Formula  Symmetry  Case  Theory  Result
PdCoSb2  P-3m1  -  DFT-r2SCAN  cell length a 3.975 Å; unit-cell parameter c 5.391 Å; D_calc 9.205 g/cm^3; average nearest-neighbour interatomic distance 2.604 Å; mean nearest-neighbour (NN) distance of palladium for a coordination number of 8 2.743 Å
Cu5Pd  Cmmm  Cd(Cu) defect (site 1 of 3), 1 out of 30  DFT-r2SCAN  cell length a 3.729 Å; unit-cell edge length b 10.73 Å; unit-cell parameter c 3.684 Å; avg. dopant–NN distance (12 neighbors) 2.673 Å; per-atom volume change ΔV/V0 1.841 %
Cs2NbBr2I4  I4/mmm  -  DFT-r2SCAN  cell length a 8.230 Å; unit-cell parameter c 11.09 Å
Sr2HfAlO6  Fm-3m  Zr substituting for Sr, 1 in 8  DFT-r2SCAN  cell length a 7.884 Å; per-atom volume change ΔV/V0 -0.809 %
CuScY  P4/nmm  -  DFT-r2SCAN  cell length a 4.494 Å; unit-cell parameter c 6.736 Å; D_calc 4.819 g/cm^3; average nearest-neighbour interatomic distance 2.694 Å; separation of the closest pair of atoms 2.684 Å
In6Pt4Ba  P-6m2  Ga(In) defect (12-fold site), 1 out of 18  DFT-r2SCAN  cell length a 7.810 Å; unit-cell parameter c 4.439 Å; avg. dopant–NN distance (12 neighbors) 3.098 Å; per-atom volume change ΔV/V0 -0.884 %
Cu4Nb5Si4  I4/m  Ag(Cu) defect, 1 out of 12  DFT-r2SCAN  cell length a 10.21 Å; unit-cell parameter c 3.607 Å; avg. dopant–NN distance (12 neighbors) 2.713 Å; per-atom volume change ΔV/V0 1.137 %
ordered Hf0.5Ti3.5CN  Pmm2  O(N) defect (next to 2 Hf and 4 Ti), 1 out of 6  DFT-r2SCAN  cell length a 3.105 Å; unit-cell edge length b 7.034 Å; unit-cell parameter c 7.183 Å; avg. dopant–NN distance (6 neighbors) 2.143 Å; per-atom volume change ΔV/V0 -0.080 %